{"compound": "Ni5SiTe2", "space_group": "I4/mmm", "method": "r2SCAN+rVV10", "computed VBM–CBM gap [eV]": 0.0}
{"compound": "Hg1 Rb2 Se1", "space_group": "Fm-3m", "method": "HSE06 hybrid DFT", "computed VBM–CBM gap [eV]": 2.7}
{"compound": "Ba2GdInS5", "space_group": "Cmc21", "method": "r2SCAN+rVV10", "Ba 5p orbital occupancy per atom": 6.0, "barycentre of the filled part of the Ba 5p band referenced to the valence band edge E_v [eV]": -11.61, "Gd 5d orbital occupancy per atom": 1.8, "Gd 4f orbital occupancy per atom": 7.1, "barycentre of the filled part of the Gd 4f band referenced to the valence band edge E_v [eV]": -3.82, "In 5s orbital occupancy per atom": 0.9}
{"compound": "C1 Cl2 Eu2 N2", "space_group": "C2/m", "method": "r2SCAN meta-GGA", "N 2p orbital occupancy per atom": 3.9, "barycentre of the filled part of the N 2p band referenced to the valence band edge E_v [eV]": -5.94, "Cl 3p orbital occupancy per atom": 5.4, "barycentre of the filled part of the Cl 3p band referenced to the valence band edge E_v [eV]": -5.82}
{"compound": "Mg2 Rh4 Sn1 Ti1", "space_group": "P4/mmm", "method": "r2SCAN meta-GGA", "Drude plasma frequency [eV]": 3.79, "rms Fermi velocity ⟨v_F²⟩^(1/2) [×10⁵ m/s]": 5.72, "figure of merit ρ_0λ [×10⁻¹⁶ Ω m²]": 21.5, "plasma frequency along the direction where it is lowest [eV]": 3.40, "Drude plasma energy (maximum over directions) [eV]": 4.46, "figure of merit ρλ along the optimal transport axis [×10⁻¹⁶ Ω m²]": 15.9}
{"compound": "As2 Ti1 Zr2", "space_group": "P4/mbm", "method": "r2SCAN meta-GGA", "d_NN(Ti–As) [Å]": 2.68, "d_NN(Zr–As) [Å]": 2.68}
{"compound": "K2 Mn1 Te6 U2", "space_group": "C2/m", "method": "r2SCAN+rVV10", "PDOS(E_F) of manganese 3d orbitals per eV per atom of Mn": 0.013, "PDOS(E_F) of uranium 6d orbitals per eV per atom of U": 0.059, "PDOS(E_F) of uranium 5f orbitals per eV per atom of U": 0.71, "PDOS(E_F) of tellurium 5s orbitals per eV per atom of Te": 0.003, "PDOS(E_F) of tellurium 5p orbitals per eV per atom of Te": 0.053}
{"compound": "B1 La2 Rh6", "space_group": "Fm-3m", "method": "r2SCAN meta-GGA", "imaginary dielectric function ε_2 (interband only) at 3 eV": 9.5, "imaginary dielectric function ε_2 (interband only) at 5 eV": 16}